Computed values

According to r2SCAN+rVV10, Zn3In2Te6 (R3) has a shear modulus of 19.4 GPa, an E of 49.5 GPa, a Poisson's ratio (μ) of 0.28, a mass per unit volume of 5.71 g/cm3, a bulk modulus of elasticity of 37.2 GPa and a universal anisotropy index A^U of 0.35.
At the r2SCAN+U level, Ba10Co7Ir3O30 (Cm, monoclinic) shows a mass per unit volume of 6.98 g/cm3 and a ΔE_f with SOC of -1.953 eV per atom.
According to r2SCAN+U+rVV10 shifted to the HSE06 gap, Rb2HgMnCl6 (Fm-3m, cubic) has a RI (long-wavelength limit) of 1.86, an optical dielectric constant of 3.47, a refractive index at a wavelength of 589 nm of 1.94, a lowest photon energy with direct absorption coefficient α_dir ≥ 1 μm⁻¹ of 3.02 eV, a calculated energy difference ΔE (absorption onset minus band gap) of 1.29 eV and a lowest photon energy with direct absorption coefficient α_dir ≥ 10 μm⁻¹ of 3.50 eV.
According to r2SCAN+rVV10, C5H5N3OS (P2_1/c, monoclinic) has a m*_h,b of 4.7 mₑ, a hole effective mass at 9° from the c axis of 11 mₑ and a hole effective mass at 9° from the normal to the bc plane of 28 mₑ.
According to r2SCAN, ScIr6Si4 (P-6m2, hexagonal) has a 450 nm reflectance of 44 %, a 550 nm reflectance of 49 %, a 633 nm reflectance of 53 % and a 650 nm reflectance of 53 %.
At the r2SCAN level, RhPt2Cu (R-3m, rhombohedral) shows a 450 nm reflectance of 70 %, a 550 nm reflectance of 73 %, a 633 nm reflectance of 74 % and a 650 nm reflectance of 75 %.
At the r2SCAN level, Cs3LaF7 (Cm, monoclinic) shows a La-site V_zz of 9.60 ×10²¹ V/m², an EFG asymmetry parameter η at the La site of 0.76, a magnitude of e²qQ/h at the La site of 47.8 MHz and a highest-frequency La NQR line of 9.62 MHz.
According to HSE06, Sr3Al2ZrO8 (P-3m1, trigonal) has a calculated bandgap energy of 5.1 eV.
At the r2SCAN level, BaCu2Sb2 (P4/nmm, tetragonal) shows an incompressibility of 63 GPa.
According to r2SCAN+rVV10, SrLa2GaN (P4/mmm, tetragonal) has an interband ε_2 at 3 eV of 7.8 and an interband ε_2 at 5 eV of 5.8.
According to HSE06, SrCeP2 (R-3m, rhombohedral) has a calculated bandgap energy of 1.2 eV.
At the r2SCAN level, Ag3Sc2GeSe6 (C2/m, monoclinic) shows an electron occupation of the 4d subshell per silver atom of 9.9, an Ag 4d-band center vs. E_F (occupied states) of -3.57 eV, an electron occupation of the 3d subshell per scandium atom of 1.6, an electron occupation of the 4s subshell per germanium atom of 1.7, a Ge 4s-band center vs. E_F (occupied states) of -7.40 eV and an electron occupation of the 4p subshell per germanium atom of 2.0.